Calculated properties

NaLaHf$_2$O$_6$ (R3, no. 146)
functional: PBEsol
incompressibility: 151 GPa

NaBa2O6Cl (Fm-3m)
functional: rSCAN
remark: doubtful
m$_h$* (harmonic average over directions): 2.142 m_0

AuGaSeTe (P$\bar{6}$m2, no. 187)
functional: optB88-vdW
ΔE$_f$: 0.02 eV/atom

NaCd$_2$GaO$_4$ (I$\bar{4}$2m, no. 121)
functional: PBEsol
unit-cell parameter a: 5.189 Å
c: 8.682 Å
crystallographic density D$_x$: 5.420 g cm⁻³
mean distance to the closest neighbouring atom: 2.002 Å

potassium hexafluorobismuthate(V) (KBiF6) (R-3)
functional: SevenNet-l3i5 (machine-learned potential)
elastic tensor component C$_{44}$: 4.86 GPa
Hill-averaged Poisson ratio: 0.321
speed of sound (longitudinal, polycrystalline): 2.202 km s⁻¹
transverse elastic wave velocity in the polycrystal: 1.132 km s⁻¹
Debye temperature (elastic): 145.6 K

Y$_2$TiMoCSi$_2$ (P1, no. 1)
functional: r2SCAN
density of states within about 0.4 eV of the Fermi energy: 0.490 states/eV per atom
spin polarisation of the electronic states near the Fermi level: 0.71 %
max. atomic spin moment m$_s$: 0.355 μB
energy measured from that of the Cm ordering with an unlike-pair fraction of 100%: -3.738 meV per atom

Al4AsSb3 (R3m)
functional: BLYP
m$_h$* (harmonic average over directions): 0.146 m_0

InGaS2 (P3m1)
functional: r2SCAN
remark: doubtful: it includes the strain energy of another functional's geometry
ΔE$_f$: -0.73 eV/atom

Sn$_4$S$_2$Se$_5$Te (P3m1, no. 156)
functional: rev-vdW-DF2
density of states within about 0.4 eV of the Fermi energy: 0.208 states/eV per atom

LuPdSn2 (P4/nmm)
functional: optPBE-vdW
remark: doubtful: it includes the strain energy of another functional's geometry
ΔE$_f$: -0.57 eV/atom

SrCaTiO$_4$ (Cmcm, no. 63)
functional: r2SCAN
remark: doubtful
m$_h$* (harmonic average over directions): 1.430 m_0

TiCoSi (P$\bar{6}$2m, no. 189)
functional: r2SCAN
unit-cell parameter a: 5.974 Å
c: 3.704 Å
crystallographic density D$_x$: 5.869 g cm⁻³
mean distance to the closest neighbouring atom: 2.399 Å
shortest Co–neighbor distance in the first coordination shell: 2.312 Å
largest Co–ligand distance in the first coordination shell: 2.922 Å

SnSiO4 (Cmmm)
functional: SCAN
V/N: 9.8 Å3/atom

C$_2$HgN$_2$Te$_2$ (C2/m, no. 12)
functional: r2SCAN+D3(BJ)
V/N: 25.1 Å3/atom

LiO2Br (Cmcm), on the lattice of LiO2Cl
functional: rev-vdW-DF2
G$_{VRH}$: 19.55 GPa
Young's modulus (Voigt–Reuss–Hill average): 51.05 GPa
Hill-averaged Poisson ratio: 0.305
speed of sound (longitudinal, polycrystalline): 4.430 km s⁻¹
transverse elastic wave velocity in the polycrystal: 2.345 km s⁻¹

TiNbC (P$\bar{3}$m1, no. 164), P-3m1 order with 12% unlike pairs
functional: PBEsol+DMFT
long-time d-shell moment in the paramagnet (maximum over sites): 0.125 μB
max. instantaneous d moment: 1.683 μB
mass enhancement m*/m: 1.115

Ge2Te5 (C2/m), +3.6% shear strain between [100] and [010]
functional: HSE06
mean distance to the closest neighbouring atom: 2.733 Å
shortest Te–neighbor distance in the first coordination shell: 2.639 Å
largest Te–ligand distance in the first coordination shell: 3.305 Å

TaMnPd$_6$ (P4/mmm, no. 123), at 5 GPa
functional: r2SCAN
theoretical bandgap energy: 0.00 eV

NbMo5Ir2 (P-4m2)
functional: MS1
remark: doubtful: it includes the strain energy of another functional's geometry
ΔE$_f$: -0.16 eV/atom

CH$_3$SiNO (Pnma, no. 62), at 6 GPa
functional: HSE06+D3(BJ)
remark: without LO-TO splitting
highest phonon wavenumber at q = 0 (without LO–TO splitting): 2418 cm-1

Cu$_3$Al$_2$Sn (Amm2, no. 38)
functional: PBEsol
V/N: 14.7 Å3/atom

Sn$_2$ZnO$_2$Cl$_2$ (C2/m, no. 12)
functional: r2SCAN+rVV10
electron band mass: 0.46 m_0

CuGaTe2 (Pm), -1.6% biaxial strain in the (001) plane
functional: r2SCAN+D3(BJ)
unit-cell parameter a: 4.082 Å
b: 4.054 Å
c: 6.186 Å
crystallographic density D$_x$: 6.304 g cm⁻³
mean distance to the closest neighbouring atom: 2.623 Å
shortest Ga–neighbor distance in the first coordination shell: 2.617 Å
lab value: unstrained CuGaTe2 (chalcopyrite, I-42d): density 5.99 g/cm³

Rh$_5$Sn$_3$ (Cmmm, no. 65), -1.2% biaxial strain in the (001) plane
functional: PBEsol
V/N: 15.6 Å3/atom

ZnAt$_2$ (I$\bar{4}$2d, no. 122)
functional: r2SCAN+rVV10
m$_h$* (harmonic average over directions): 0.556 m_0

Fe$_3$Pt$_2$Ni$_3$ (P$\bar{4}$m2, no. 115)
functional: SevenNet-l3i5 (machine-learned potential)
remark: without LO-TO splitting
highest phonon wavenumber at q = 0 (without LO–TO splitting): 217 cm-1

perovskite KTO
functional: WC
theoretical bandgap energy: 2.10 eV
lab value: band gap 3.5 eV (perovskite)

Cs4IrS4 (C2/m), +3% uniaxial strain along [100]
functional: optB88-vdW
remark: not the ground state
net magnetization: 0.33 μB per atom

MgRu2CoC (P4/mmm)
functional: MS-B86bl
V/N: 12.2 Å3/atom

LaCu$_2$BiO$_2$Se$_2$ (Cmm2, no. 35)
functional: r2SCAN
ΔE$_f$: -1.51 eV/atom

Pb$_3$Zn$_5$S$_6$Te$_2$ (P3m1, no. 156), on the lattice of Cd3Zn5S6Te2
functional: PBEsol
electron band mass: 0.58 m_0

BaMoPO6 (P312)
functional: PBEsol
net magnetization: 0.11 μB per atom